Calculated properties

[r2SCAN] Cd2GeSe4 [I-42m]: lattice constant a = 6.166 Å, lattice constant c = 10.57 Å, density = 5.067 g/cm³, mean distance to the nearest neighbour = 2.451 Å, shortest distance from Se to its first shell of neighbours = 2.367 Å, longest distance from Se to its first shell of neighbours = 2.659 Å
[PET-MAD-S 1.6 (machine-learned potential)] SrCuP [P63/mmc]: volume = 21 Å³ per atom
[r2SCAN+D3(BJ)] F8MgO2PV [Cm] (remark: without LO-TO splitting): highest zone-center phonon frequency = 1363 cm⁻¹
[PBEsol] HfTi3P2 [I4mm]: elastic constant C33 = 337.6 GPa, elastic constant C44 = 90.11 GPa, Drude plasma energy (mean over directions) = 3.814 eV, Drude plasma energy (in the basal plane) = 4.375 eV, Drude plasma energy (along c) = 2.316 eV, resistivity times mean free path, ρλ (mean over directions) = 14.38 10⁻¹⁶ Ω m²
[HSE06] Mg4PbSeTe4 [I4/mmm]: volume = 27 Å³ per atom
[HSE06] CuNTi3 [P63/mmc] (remark: doubtful: it includes the strain energy of another functional's geometry): formation energy = -0.7 eV per atom
[r2SCAN] AlB2 [P6/mmm], +2.4% strain along [11-20], no Poisson relaxation: lowest optical phonon at the zone centre (negative if imaginary) = 270.4 cm⁻¹
[PBEsol] LaScSe2 [R-3m]: resistivity from phonons at 300 K (in the basal plane) = 25.28 μΩ cm, resistivity from phonons at 300 K (along c) = 22.35 μΩ cm, electron-phonon coupling constant λ = 0.441, electrons' mean free path at 300 K = 5.627 nm